DFT results

| crystal | space group | theory | result |
|---|---|---|---|
| C20H18Br4Cl2I2N2O2 | P-1 | r2SCAN+rVV10 shifted to the HSE06 gap | onset of direct absorption at 10 per μm 1.81 eV; efficiency of an ideal solar cell 0.5 μm thick by direct absorption 17.1 % |
| Rb2KRhH6 | Fm-3m | r2SCAN shifted to the HSE06 gap | onset of direct absorption at 10 per μm 5.43 eV; direct absorption at 589 nm 0.00 per μm; efficiency of an ideal solar cell 0.5 μm thick by direct absorption 0.0 % |